Computed values

HfO2 [No. 29], (Mg(Hf)–Ta(Hf)) defect complex, charge -2, spin 1/2, about C1 symmetry, nucleus: Hf with 7 O at 2.05 to 2.25 Å, 3.56 Å from the atom with the most spin by r2SCAN on HSE06 geometries (remark: hardly checked against measurements for such a metal; the electron may be partly the host's own; the isotropic part lacks core polarization) => ¹⁷⁷Hf isotropic hyperfine parameter a_iso 7.55 MHz, ¹⁷⁷Hf dipolar HFC A_dip (A∥ = A_iso + 2A_dip) -0.25 MHz